Simulation summary

YNi2As2 [P4/nmm]; DFT (r2SCAN); 400–700 nm absorption cross section per volume of a sphere in water in the small-particle limit: 17 μm²/μm³; 700–1350 nm absorption cross section per volume of a sphere in water in the small-particle limit: 7.1 μm²/μm³